Calculated properties

According to HISS, Sr on Ga's site in β-Ga2O3 (space group C2/m) (on the Ga site with 6 O neighbours at a mean 2.00 Å, net spin 2 μB at charge +1 and 1 μB at charge 0, in a metastable form at charge 0) (remark: the same atoms are lower as another defect; the host also self-traps holes; such barriers missed their lab check, and real ones can be far lower) has a classical hole trapping barrier from configuration-coordinate potential energy curves, defect charge 0 before capture of 0.00 eV and a Marcus barrier height for hole trapping at the defect with charge 0 of 0.01 eV.
At the HSE06 level, a substitutional Mn impurity at the Ti site (Mn_Ti) in rutile titanium dioxide (N↑ − N↓ equivalent to 4 μB at q = -1 and 5 μB at q = -2) (remark: the carrier changes its orbital on the way; depends on the cell's size; the host also self-traps holes; from an extrapolated curve; such barriers missed their lab check, and real ones can be far lower) shows a classical hole trapping barrier from configuration-coordinate potential energy curves, defect charge -2 before capture of 0.25 eV.
According to HISS, the Sn–H complex (Sn_Hf–H_i) in monoclinic hafnium oxide (spin-polarized, total moment 1 μB at charge state 0 and 0 μB at charge state -1, not the lowest-energy structure but a metastable one at charge state -1) (remark: one charge is never the lowest (negative U); such barriers missed their lab check, and real ones can be far lower) has a classical barrier to electron trapping by the defect in charge state 0, from configuration-coordinate curves of 0.08 eV and a Marcus barrier height for electron trapping at the defect with charge 0 of 0.05 eV.
At the HSE06 level, the Hf–vacancy complex (Hf_Al–V_N) in w-aluminum nitride (N↑ − N↓ equivalent to 1 μB at q = -1 and 0 μB at q = -2) (remark: such barriers missed their lab check, and real ones can be far lower) shows a classical barrier to electron trapping by the defect in charge state -1, from configuration-coordinate curves of 0.01 eV and a Marcus barrier height for electron trapping at the defect with charge -1 of 0.01 eV.